{"compound": "Sr2Mg2Bi2O", "space_group": "I4/mmm", "system": "no spin", "method": "r2SCAN+rVV10", "D_calc [g/cc]": 6.22, "cohesion energy [eV per atom]": 3.63}